Calculated properties

formula	space group	system	experiment	method	remark	result
WMo2ReS8	Cm	-4.5% uniaxial strain along [010], other dimensions held	-	r²SCAN+D3(BJ)	-	electronic DOS in a window of about ±0.4 eV centered on the Fermi energy 0.196 states/eV per atom; energy difference ΔE with respect to the unstrained lattice 25.30 meV per atom; tension-positive uniaxial stress -10.90 GPa
Co2Cs2O7P2	Imm2, orthorhombic	-	-	PBE+U	-	unit cell dimension a 5.828 angstrom; b-axis lattice constant 9.454 angstrom; lattice constant c 8.427 angstrom
wurtzite gallium nitride	-	(0001) in-plane biaxial strain of +1%	unstrained GaN (hexagonal, P63mc): hole mass = 0.6 m_e (298 K)	DFT (PBEsol)	-	harmonic average of the effective mass of holes over crystal directions 0.397 m_0; energy difference ΔE with respect to the unstrained lattice 2.880 meV per atom; ⟨σ∥⟩ (tension positive) 4.138 GPa
AuPt	R-3m, rhombohedral	-	-	DFT (PBE)	-	volume per atom 16.6 Å3/atom
Ba2O9SrTi3	Cmmm, orthorhombic	-	-	rigid-ion Morse (force field)	without LO-TO splitting	highest optical phonon frequency at Γ 695 cm-1
OsPb	P213, cubic	-	-	DFT (PBE)	without LO-TO splitting	highest optical phonon frequency at Γ 171 cm-1
PtPdSi2	Pmn21	+1.6% biaxial strain in the (001) plane, other dimensions held	-	DFT-LDA	-	electronic DOS in a window of about ±0.2 eV centered on the Fermi energy 0.232 states/eV per atom; energy difference ΔE with respect to the unstrained lattice 9.328 meV per atom; ⟨σ∥⟩ (tension positive) 6.173 GPa
S4Se3TeW4	Pm, monoclinic	-	-	r2SCAN meta-GGA	doubtful: it includes the strain energy of another functional's geometry	formation enthalpy -0.71 eV per atom